Calculated properties

Calculations on FePt2Au (P4/mmm, no. 123) with r2SCAN meta-GGA yield a volume of 15 Å³/atom. With HSE06 hybrid DFT, we obtain for Ag substituting for In in ZnIn2 (Fm-3m) (1 in 16) (remark: doubtful) a density of states within about 0.4 eV of the Fermi level of 0.334 states/eV per atom. Calculations on a Pb substitutional on In (site 2 of 3) in In3Al3P5As (P1, no. 1) (1 in 6) with r2SCAN meta-GGA yield a theoretical widest gap near the Fermi level of 0.484 eV and a theoretical gap between filled and empty levels of 0.000 eV. Calculations on a neutral In vacancy (next to 1 As and 3 Sb) in In4NAs2Sb (R3m) (32-atom cell) with r2SCAN meta-GGA yield a mean outward shift of the defect site's first shell of neighbours of -0.465 Å and a largest shift of a host atom of 0.533 Å. Calculations on SrPtIn (P2_13, no. 198) with r2SCAN meta-GGA yield a lattice constant a of 7.033 Å, a density of 7.591 g/cm³, a mean distance to the nearest neighbour of 2.827 Å and a shortest distance between two atoms of 2.627 Å. Calculations on a neutral Nb-site vacancy in K3TiNb2O9 (P-3m1, no. 164) (30-atom cell) with DFT-LDA yield a density of states within about 0.4 eV of the Fermi level of 0.396 states/eV per atom. Calculations on a neutral Bi-site vacancy in InSnBi (P3m1, no. 156) (27-atom cell, from the pure elements) with DFT (PBEsol) yield a formation energy of 0.1 eV. Calculations on the (001) surface of LaZrAs (P4/nmm) (8.2 Å film) with r2SCAN meta-GGA yield a density of states within about 0.2 eV of the Fermi level of 1.307 states/eV per atom. With DFT (PBEsol), we obtain for CoPt3Ni2Cu2Al8 (I4mm, no. 107) a net magnetic moment of 0.0 μB/atom. With DFT (PBEsol), we obtain for PtAg2Cu3 (Pmmm) a bulk modulus of 164 GPa. With r2SCAN meta-GGA, we obtain for a Tl substitutional on In in ordered In0.25Ga0.5Al0.25P (P3m1, no. 156) (1 in 4) a lattice constant a of 3.929 Å, a lattice constant c of 13.00 Å, a mean distance from the doped site to its 4 nearest neighbours of 2.540 Å and a change in volume per atom of 0.355 %. Calculations on the ordered LaGa0.5Al2.5(010) surface (Amm2, no. 38) (9.9 Å film) with HSEsol+SOC yield a theoretical band gap of 0.0 eV. Calculations on neutral Ta on the Sb site in Ta2NbSb (P4_2/mmc, no. 131) (32-atom cell, from the pure elements) with DFT (PBEsol) yield a formation energy of 0.7 eV. Calculations on the L12 VPd3(111) surface (11.1 Å film) with BEEF-vdW yield a net magnetic moment of 0.3 μB/atom. Calculations on a neutral Ca-site vacancy in Ca2Pt3CuAl4 (P-4m2, no. 115) (30-atom cell, from the pure elements) with PET-MAD-S 1.6 (machine-learned potential) yield a formation energy of 3.5 eV. Calculations on Ba2SrAl2As4 (P-1, no. 2) with r2SCAN meta-GGA yield a lattice constant a of 4.194 Å, a lattice constant b of 7.959 Å and a lattice constant c of 8.463 Å.